First-principles data

Within r²SCAN, the complex formed by C substituting for Al and Ca substituting for Al (CAl–CaAl) in alpha-aluminum oxide (charge -2, C1 symmetry, local vibrational mode: the 2nd highest of 2, mainly a stretch of O-C) is found to have a fractional contribution of the defect's carbon atom to the kinetic energy of the mode of 0.56, a mode kinetic energy fraction on O at 1.39 Å from the defect's C of 0.25 and an angle between the c axis and the displacement of the defect C atom of 64 °.
Within r²SCAN, the complex formed by Mg substituting for Si and a H interstitial (Mg_Si–H_i) in 4H-silicon carbide (4H polytype, charge 0, C1 but nearly Cs symmetry, local vibrational mode: the 3rd highest of 3, in a phonon gap) (remark: less sure, as it changed much in a smaller cell) is found to have a fractional contribution of the defect's hydrogen atom to the kinetic energy of the mode of 0.36, a fraction of the mode's kinetic energy on a nearby C atom (largest contribution among 3 such atoms) of 0.10, a fractional contribution of a nearby carbon atom to the kinetic energy of the mode (2nd highest of 3 such contributions) of 0.10, a fraction of the mode's kinetic energy on a Mg atom 1.74 Å from the defect's H atom of 0.04, a normalised kinetic energy distribution (KED) weight of the C atom contributing 3rd most to the mode out of 3 nearby of 0.03 and an angle between the c axis and the displacement of the defect H atom of 89 °.